First-principles data

[PBEsol ΔSCF on r2SCAN+rVV10 geometries] p(2×2) asymmetric-dimer reconstruction of clean Si(100), N atom (bonded to O and N, and to Si of the surface) of intact adsorbed N2O, adsorbed at an areal density of 0.85/nm² (remark: at best metastable, as a reacted form is lower; less sure, as electrons probably drifted into a level that the hole pulls down): N 1s XPS peak position on a binding-energy scale zeroed at the adsorbate-free surface's vacuum level and calibrated with one measured line = 406.80 eV
[ωB97M-V/C-PCM//B3LYP-D4] Si–N bond cleavage by aqueous OH⁻ in the silicon nitride cluster model Si(OH)₃-NH₂, 1 M etchant, 4 more waters treated explicitly, associative channel, distinct from the lowest-lying path found (remark: this method missed its lab check; ωB97M-V's Si-N barriers are far below those from measured etch rates): activation free energy at 25 °C (largest rise from the reactants or any earlier minimum) = 58.8 kJ mol⁻¹
[DD-PBE0 on HSE06 geometries] β-trisilicon tetranitride, nitrogen-site arsenic (As_N), charge -3, spin 1/2, on the N site with 3 Si at a mean 1.74 Å, about C1 symmetry, nucleus: Si with 4 N at 1.71 to 1.75 Å, 5.29 Å from the atom with the most spin (remark: this charge is never the stable one): net spin within the atom's Voronoi cell = 0.004 electrons
[r2SCAN+rVV10] single Cu atom adsorbed on Ta(110) at a biaxial strain of −3% (remark: this method missed its lab check on metal adatoms): adatom adsorption energy E_ads (gas-phase atom as zero, negative if bound) = -4.142 eV
[vdW-DF2] Ti(NMe2)4 adsorbed on bare Ti(0001), adsorbed without dissociation, 0.84/nm² (remark: the same calculation in r2SCAN+rVV10 missed its lab check; at best metastable, as a reacted form is lower in r2SCAN+rVV10): adsorption energy E_ads (negative = exothermic) = -1.78 eV
[DFT-r2SCAN] H interstitial in 2:1:2 (In:Ga:Zn) amorphous In-Ga-Zn oxide, -1 charge state, H–Zn and H–Ga bond lengths 1.63 and 1.78 Å, shortest H···O distance 2.55 Å (remark: a learned potential made the glass; this method's wavenumbers just missed their lab check): highest harmonic wavenumber of H = 1620 1/cm, Bader charge on H = -0.44 e
[r2SCAN with spin–orbit coupling] Al₅Mo (R3̄c) (remark: not checked against measurements): λe-ph = 0.308, electron–phonon transport coupling parameter λtr for current along a = 0.305, transport electron-phonon coupling strength λtr for current along c = 0.344, logarithmic average phonon frequency ω_log = 27.5 meV
[RPBE//rev-vdW-DF2] adsorbed BF₂ on Pt(111) (remark: the same calculation in rev-vdW-DF2 missed its lab check): energy of formation from HF(g), BH₃(g) and H₂(g) = -3.21 eV
[PBE0-D3(BJ)//ωB97X-D3(BJ)] gas-phase AlH₂(PH₃) fragmentation yielding AlH₂ and PH₃ (remark: not checked against measurements): bond strength (BDE, 0 K) = 0.68 eV
[HSEsol] zinc-blende SiGe (F-43m), vacancy of Ge next to a vacancy of Si, an ordered alloy, in its lowest form at each charge (remark: the spin is unsure; not checked against measurements): lowest principal value of the force dipole tensor at defect charge q = -3, Fermi level at the top of the valence band (positive when it dilates the crystal) = -29.3 eV, intermediate principal component of the defect elastic dipole in charge state -3, Fermi energy at the valence-band maximum, positive for a defect that expands the host = -17.9 eV, largest eigenvalue of the defect force-dipole tensor at charge -3, with the Fermi level at the valence band edge (positive when the defect expands the lattice) = -14.9 eV
[B2GP-PLYP-D3(BJ)//ωB97X-D3(BJ)] the gas-phase ion-pair formation e⁻ + SiMeCl2 → SiCl2⁻ + CH3⁺ + e⁻ (remark: not checked against measurements): minimum energy thermochemically required for the reaction at 0 K = 10.64 eV
[r2SCAN+rVV10] monolayer MoS2, after adsorbing 2.9 O per nm², removal of one surface atom as SO(g), 1.40 nm² cell (remark: not checked against measurements; an upper bound; this coverage is unstable against its neighbours, or a lower structure was missed): energy cost of removal at the easiest site found, with any ligands abstracted from the surface = 3.67 eV